{"formula": "reaction RuO(cod)* → RuO* + cod* on Ru(0001)", "case": "cod: 1,5-cyclooctadiene", "xc": "optB88-vdW//rev-vdW-DF2", "remark": "the same calculation in rev-vdW-DF2 missed its lab check; the saddle has no imaginary mode on a rigid slab; DFT didn't follow the whole path", "activation energy (Ea) relative to the adsorbed reactant state [eV]": 1.56}
{"formula": "loss of one H atom from adsorbed AlHCl2 to the Mo(110) surface, leaving AlCl2* and H*", "xc": "RPBE//rev-vdW-DF2", "activation energy (Ea) relative to the adsorbed reactant state [eV]": 0.09, "Ea,app (from the gas-phase reactant) [eV]": -1.58}
{"formula": "the reaction Ti(CH3)(Cp)* → Ti(CH3)* + (Cp)* on Si-terminated C54-TiSi2(111)", "xc": "RPBE//rev-vdW-DF2", "activation energy (Ea) relative to the adsorbed reactant state [eV]": 1.31}
{"formula": "CH3NCH2(ads) → CH2NCH2(ads) + H(ads) on Si-terminated tetragonal MoSi2(112)", "xc": "optB88-vdW//rev-vdW-DF2", "remark": "the same calculation in rev-vdW-DF2 missed its lab check", "activation energy (Ea) relative to the adsorbed reactant state [eV]": 0.73, "Ea,app (from the gas-phase reactant) [eV]": -0.93}